Within r²SCAN, Hf substituting for Na in NaAu2 (Fd-3m) (1 in 8) is found to have a density of states N(E) averaged over approximately EF ± 0.4 eV of 0.349 states/eV per atom.
Si-site P (next to 4 Si) in tin silicide (SnSi7) (P-43m) (1 out of 28) was studied in PBE, where its lattice parameter along the a axis equals 5.600 Å, its mean distance between the dopant and its 4 nearest neighbours equals 2.374 Å and its relative change in volume per atom equals -0.691 %.
intermetallic PtNi5 (C2/m) was studied in SevenNet-l3i5 (machine-learned potential) (remark: without LO-TO splitting), where its highest-frequency Γ mode without LO–TO splitting equals 276 cm-1.
Within PBE+D3(BJ), As-site Se in WZ aluminum arsenide (1 out of 18) (remark: doubtful) is found to have a total spin moment ms of the cell of 0.000 μ_B and a largest local spin magnetic moment μ_spin of 0.000 μ_B.
Within LDA, a GaInNAs(11-20) slab (P3m1) (5.3-Å-thick slab) is found to have a surface energy σ of 0.29 J m-2.
Within MACE-MPA-0 (machine-learned potential), magnesium zinc sulfide (MgZn4S5) (I-4) is found to have a cell volume per atom of 20.8 A^3/atom.
In4Sb3P (P-43m) was studied in PBE, where its bulk modulus K equals 41 GPa.
an intermetallic TiAg(100) slab (P4/nmm) (4.3-Å-thick slab) was studied in optB86b-vdW, where its vacuum work function equals 4.09 eV.
Within PBEsol, the (11-20) surface of tantalum molybdenum carbide (TaMoC2) (P-6m2) (5.9-Å-thick slab) is found to have a vacuum work function of 4.21 eV.
Within r2SCAN0, In substituting for Al in alpha-CaAlF5 (C2/c) (1 in 4) is found to have a theoretical maximum bandgap in the neighbourhood of the Fermi energy of 9.469 eV and a theoretical energy of the lowest unoccupied state relative to the highest occupied state of 9.469 eV.
Within PBE+D3(BJ), Ag substituting for Be in BeBr2 (C2/c) (1 in 10) is found to have a lattice parameter along the a axis of 8.159 Å, a lattice constant b of 10.14 Å, a unit cell dimension c of 5.689 Å, a mean distance between the dopant and its 4 nearest neighbours of 2.611 Å and a relative change in volume per atom of 3.519 %.
A sheet of AuH4CoO4 (P-1) (2 layers) was studied in r2SCAN+rVV10 (remark: doubtful: the cells may differ in a second way, such as a distortion that only some of them made, so their differences needn't come from the stated change), where its cleavage energy Ecl equals -0.32 J m-2.